First-principles data

PBEsol+DMFT gives Mg2Ni4As3P [Amm2] a largest persistent d-electron local moment in the paramagnet of 0.051 μB, a max. instantaneous d moment of 0.957 μB and a QP mass enhancement of 1.201.
HSEsol gives P2Pt3 [P-4m2] (fixed Rh3P2 cell) a calculated energy gap of 0.00 eV.
r2SCAN+SOC predicts that V6C3N [R3] (on the lattice of Ta6C3N) has a DOS near E_F (about ±0.2 eV) of 0.831 states/eV per atom.
LDA predicts that Al8CuRhW2 [P312] has a mean atomic volume of 14.4 Å³ per atom.
PET-OMat-S (machine-learned potential) predicts that Cd2Mg3Sr [P6/mmm] has a Hill-averaged shear modulus G_H of 15.46 GPa, an E_VRH of 40.07 GPa, an elastic modulus C11 of 46.34 GPa, an elastic modulus C12 of 23.32 GPa, an elastic modulus C13 of 23.84 GPa and an elastic modulus C33 of 62.97 GPa.
HISS gives Ga2NSb [Pmc21] (-1.2% uniaxial strain along [100]) a calculated energy gap of 0.00 eV.
DD-RSH-CAM predicts that ordered Mg0.75Hg0.25Te [P-43m] ([001] axis strained uniaxially by +3%) has a calculated smallest valence-to-conduction band gap at the same k-point of 2.254 eV.
r2SCAN+D3(BJ) gives Bi4S3Sb2 [P-3m1] (+2.25% (0001) biaxial strain, out-of-plane dimension fixed) a calculated energy gap of 0.58 eV.
r2SCAN+SOC predicts that rock-salt TaC [Fm-3m] (+4.5% uniaxial strain along [110]) (remark: doubtful) has an energy relative to the unstrained structure of 31.39 meV per atom.
rev-vdW-DF2 predicts that Sc3SeTe2 [P-3m1] ([0001] axis strained uniaxially by -4.5%) has a mean atomic volume of 23.2 Å³ per atom.
GGA-PBEsol gives CuMgRuSn [F-43m] a mean atomic volume of 15.4 Å³ per atom.
PBEsol+U predicts that Cd2PbSe4Zn [I-42m] has a CBM effective mass of 0.29 m_e.